Task: estimate the ωB97M-V//r2SCAN+rVV10 result for the reaction O-Zr(NMe2)3* + H → O-Zr(NMe2)2(NMeCH2)* + H2 (hydrogen abstraction by a radical; following O-H* + Zr(NMe2)4 → O-Zr(NMe2)3* + HNMe2; the grafted Zr is bonded to one O and one OH of the surface) on α-cristobalite SiO2(101) with 4.9 Q3 silanols (single Si-OH) per nm² (1.63 nm² cell) (remark: not checked against measurements).
Answer: reactant adsorption energy (negative if bound) 0.19 eV, reaction energy from separated reactants to separated products -0.58 eV, energy of the adsorbed products relative to the separated reactants, before desorption -0.69 eV and ΔE_des of the gaseous product 0.11 eV

Task: estimate the r2SCAN+rVV10 result for the reaction GeH2(g) + H* → GeH3* (insertion in a surface bond) at a surface Si atom that is rebonded to a step on hydrogen-covered silicon (001)-2×1 surface containing rebonded SB steps (4.73 nm² cell) (remark: not checked against measurements).
Answer: reactant adsorption energy (negative if bound) -1.05 eV and energy of reaction, from isolated reactants to product -2.27 eV